| formula | symmetry | theory | result |
|---|---|---|---|
| RhFeZnO4 | Imma, No. 74 | r²SCAN+U | average Bader charge of Zn 1.34 e; average Bader charge of Fe 1.91 e; average Bader charge of Rh 1.35 e; average Bader charge of O -1.15 e |
| Sr6Cu2In | Immm | DFT-r2SCAN | average Bader charge of Sr 1.07 e; average Bader charge of Cu -1.50 e; average Bader charge of In -2.52 e |
| ErBi2O4Br | P4/mmm | DFT-r2SCAN | average Bader charge of Er 2.26 e; average Bader charge of Bi 1.87 e; average Bader charge of O -1.32 e; average Bader charge of Br -0.72 e |
| Yb2TbPrS6 | P2_1/m, No. 11 | r²SCAN+rVV10 | average Bader charge of Pr 1.96 e; average Bader charge of Tb 1.95 e; average Bader charge of Yb 1.86 e; average Bader charge of S -1.27 e |
| Y6AsTe2Se3 | C2/m | r²SCAN+rVV10 | average Bader charge of Y 1.67 e; average Bader charge of As -2.09 e; average Bader charge of Te -1.46 e; average Bader charge of Se -1.67 e |
| Zn2LiK3F9 | P-3m1, No. 164 | DFT-r2SCAN | average Bader charge of K 0.90 e; average Bader charge of Li 0.92 e; average Bader charge of Zn 1.62 e; average Bader charge of F -0.76 e |
| C26H36Cd2N2Se6 | P-1, No. 2 | r²SCAN+rVV10 | average Bader charge of N -1.05 e; average Bader charge of H 0.07 e; average Bader charge of Cd 0.74 e; average Bader charge of C 0.00 e; average Bader charge of Se -0.31 e |
| SrB6 | Pm-3m, No. 221 | DFT-r2SCAN | average Bader charge of Sr 1.55 e; average Bader charge of B -0.26 e |
| CoCu3S4 | I-42m, No. 121 | DFT-r2SCAN | average Bader charge of Cu 0.64 e; average Bader charge of Co 0.87 e; average Bader charge of S -0.70 e |
| Ir6Zn5Si | Immm | DFT-r2SCAN | average Bader charge of Ir -0.76 e; average Bader charge of Zn 0.63 e; average Bader charge of Si 1.39 e |
| MoCd2LiF8 | Cmmm, No. 65 | r²SCAN+U | average Bader charge of Li 0.93 e; average Bader charge of Cd 1.52 e; average Bader charge of Mo 2.18 e; average Bader charge of F -0.77 e |
| Sn2MnZr3Hf3 | P-62m, No. 189 | DFT-r2SCAN | average Bader charge of Hf 0.85 e; average Bader charge of Zr 0.95 e; average Bader charge of Mn -1.91 e; average Bader charge of Sn -1.74 e |
| ZnCuZr | P-62m, No. 189 | DFT-r2SCAN | average Bader charge of Zr 1.55 e; average Bader charge of Cu -1.12 e; average Bader charge of Zn -0.42 e |
| OsBr4 | Pbca, No. 61 | r²SCAN+rVV10 | average Bader charge of Os 1.07 e; average Bader charge of Br -0.27 e |
| K3MnO4 | I-42m | r²SCAN+U | average Bader charge of K 0.85 e; average Bader charge of Mn 1.95 e; average Bader charge of O -1.13 e |
| KIn5Se8 | C2/m | r²SCAN+rVV10 | average Bader charge of K 0.84 e; average Bader charge of In 1.21 e; average Bader charge of Se -0.86 e |
| TlLiO | Pmmn, No. 59 | r²SCAN+rVV10 | average Bader charge of Li 0.88 e; average Bader charge of Tl 0.54 e; average Bader charge of O -1.42 e |
| Nb2Sr6O11 | P1, No. 1 | DFT-r2SCAN | average Bader charge of Sr 1.60 e; average Bader charge of Nb 2.77 e; average Bader charge of O -1.38 e |
| BiSc6Se3 | P21/m | DFT-r2SCAN | average Bader charge of Bi -2.04 e; average Bader charge of Sc 1.22 e; average Bader charge of Se -1.76 e |
| CoCaC | P-1, No. 2 | DFT-r2SCAN | average Bader charge of Ca 1.38 e; average Bader charge of Co -0.02 e; average Bader charge of C -1.35 e |
| RuFeYB2 | I-4m2, No. 119 | DFT-r2SCAN | average Bader charge of Y 1.78 e; average Bader charge of Fe 0.31 e; average Bader charge of Ru -0.52 e; average Bader charge of B -0.78 e |
| Ag4SbSe5 | I4/m | DFT-r2SCAN | average Bader charge of Ag 0.42 e; average Bader charge of Sb 1.08 e; average Bader charge of Se -0.55 e |
| InYS3 | Ama2, No. 40 | r²SCAN+rVV10 | average Bader charge of Y 2.06 e; average Bader charge of In 1.34 e; average Bader charge of S -1.13 e |
| MgAu3In | P21/m | DFT-r2SCAN | average Bader charge of Mg 1.63 e; average Bader charge of Au -0.78 e; average Bader charge of In 0.71 e |